Calculated properties

An O atom (bonded to 1 In, 1 Ga and 2 Zn at 1.86 to 2.18 Å) in low-density non-crystalline InGaZnO4 (mass density 5.53 g/cm³) (pristine structure from quench run 6) was studied in HSE06 on r2SCAN geometries (remark: such values missed their lab check; a learned potential made the glass), where its ¹⁷O NMR quadrupolar coupling parameter C_Q equals -2.73 MHz.